Simulation summary

* amorphous SiO2 with 4.1 OH/nm², reaction [C4H7O2]* + Ru(tmm)(CO)3 → [C4H7O2]Ru(tmm)(CO)2* + CO (Ru(tmm)(CO)3 = tricarbonyl(trimethylenemethane)ruthenium) at a full inhibitor layer of butanoic acid (bound by nPrCOOH + OH* → C4H7O2* + H2O; 3.4 per nm²), supercell area of 1.45 nm²: optB88-vdW//r2SCAN+rVV10 (remark: not checked against measurements; an unconfirmed saddle; one patch of a glass that a learned potential made; the slab has a lower form) ETS − E(separated reactants) 1.00 eV, Ea from the adsorbed state 1.94 eV
* bare W(110) surface, reaction [C5H7O2]* + Mo(NtBu)2(NMe2)2 → NMe2* + [C5H7O2]Mo(NtBu)2(NMe2)* (Mo(NtBu)2(NMe2)2 = bis(tert-butylimido)bis(dimethylamido)molybdenum) at a full inhibitor layer of acetylacetone (enol) (bound by Hacac → C5H7O2* + ½ H2; 2.7 per nm²), supercell area of 1.48 nm²: rev-vdW-DF2//r2SCAN+rVV10 (remark: not checked against measurements; a higher saddle may lie on the way) ETS − E(separated reactants) 3.27 eV, Ea from the adsorbed state 4.00 eV
* amorphous Al2O3 with 7.2 OH per nm², reaction OH* + pyrrole → NC4H4* + H2O, 1.11 nm² cell: r2SCAN+rVV10 (remark: this method missed its lab check on barriers; one patch of a glass that a learned potential made; other bonds change too; the slab has a lower form) ETS − E(separated reactants) 0.01 eV
* bare Ru(0001) surface, reaction Ru(tmm)(CO)3 → Ru(tmm)(CO)2* + CO* (Ru(tmm)(CO)3 = tricarbonyl(trimethylenemethane)ruthenium) at a full inhibitor layer of pyridine (bound by pyridine → pyridine*; 2.5 per nm²), less one molecule per cell,, supercell area of 1.57 nm²: optB88-vdW//r2SCAN+rVV10 (remark: not checked against measurements) ETS − E(separated reactants) -3.00 eV, transition-state energy difference between the inhibited and uninhibited surfaces (inhibited − uninhibited, each at its best site) 0.15 eV, reaction energy from the separated reactants to the adsorbed products -3.03 eV
* amorphous Si3N4 with 4.3 NH2 and 4.3 NH per nm², reaction Ru(tmm)(CO)3 → Ru(tmm)(CO)2* + CO (Ru(tmm)(CO)3 = tricarbonyl(trimethylenemethane)ruthenium) at a full inhibitor layer of benzenethiol (bound by PhSH + NH2* → C6H5S* + NH3; 3.4 per nm²), less one molecule per cell,, 1.16 nm² cell: HSE06-D3(BJ)//r2SCAN+rVV10 (remark: not checked against measurements; an unconfirmed saddle; its edge-sharing tetrahedra may be unusually reactive; one patch of a glass that a learned potential made; the slab has a lower form) ETS − E(separated reactants) 1.79 eV, Ea from the adsorbed state 2.36 eV, transition-state energy difference between the inhibited and uninhibited surfaces (inhibited − uninhibited, each at its best site) 0.95 eV
* bare Mo(110), reaction Hf(NMe2)4 → Hf(NMe2)3* + NMe2* (Hf(NMe2)4 = tetrakis(dimethylamido)hafnium) at a full inhibitor layer of bis(dimethylamino)dimethylsilane (bound by SiMe2(NMe2)2 → SiC6H17N2* + ½ H2; 2.0 per nm²), 1.54 nm² cell: optB88-vdW//r2SCAN+rVV10 (remark: not checked against measurements; from a constrained structure, not a true saddle; the inhibitors move aside, over an unknown barrier) ETS − E(separated reactants) 3.20 eV, Ea from the adsorbed state 4.06 eV, transition-state energy difference between the inhibited and uninhibited surfaces (inhibited − uninhibited, each at its best site) 5.96 eV
* bare Pt(111) surface, reaction MoO2Cl2 → MoO2Cl* + Cl* at a full inhibitor layer of butanethiol (bound by BuSH → C4H9S* + ½ H2; 5.4 per nm²), supercell area of 1.67 nm²: rev-vdW-DF2//r2SCAN+rVV10 (remark: not checked against measurements; from a constrained structure, not a true saddle; the top may be a constrained point on the way into the layer) ETS − E(separated reactants) 1.26 eV, transition-state energy difference between the inhibited and uninhibited surfaces (inhibited − uninhibited, each at its best site) 2.35 eV
* amorphous HfO2 with 6.7 OH/nm², reaction O-H* + Hf(NMe2)4 → O-Hf(NMe2)3* + HNMe2 (Hf(NMe2)4 = tetrakis(dimethylamido)hafnium) at a full inhibitor layer of 3-hexyne (bound by hexyne + H* → C6H11*; 2.5 per nm²), supercell area of 1.19 nm²: r2SCAN+rVV10 (remark: not checked against measurements; a surface atom is drawn up, over an unknown barrier; an unconfirmed saddle; one patch of a glass that a learned potential made; the top may be a constrained point on the way into the layer) ETS − E(separated reactants) 0.83 eV, Ea from the adsorbed state 1.60 eV, transition-state energy difference between the inhibited and uninhibited surfaces (inhibited − uninhibited, each at its best site) 2.88 eV
* bare TiN(100) slab, reaction MoO2Cl2 → MoO2Cl* + Cl* at a full inhibitor layer of acetylacetone (enol) (bound by Hacac → C5H7O2* + ½ H2; 3.4 per nm²), less one molecule per cell,, supercell area of 1.78 nm²: r2SCAN+rVV10 (remark: not checked against measurements; its electronic state is in doubt; the top may be a constrained point on the way into the layer) ETS − E(separated reactants) -1.09 eV, transition-state energy difference between the inhibited and uninhibited surfaces (inhibited − uninhibited, each at its best site) 2.86 eV
* clean vicinal Si(001)-2×1 with rebonded SB steps, reaction SiH3CH3(g) → SiH2CH3* + H* (dissociative adsorption) at two neighbouring rebonded atoms at a step's foot (bare Si and bare Si), surface supercell of 4.73 nm²: RPBE//r2SCAN+rVV10 (remark: r2SCAN+rVV10 missed its lab check on barriers; the steps were kept buckled, though a level form with spins is lower in some methods) saddle-point energy relative to the separated reactants 0.18 eV